Simulation summary

According to revTPSS, cubic Cu3VS4 in P-43m has a density of states within about 0.2 eV of the Fermi level of 0.199 states/eV per atom.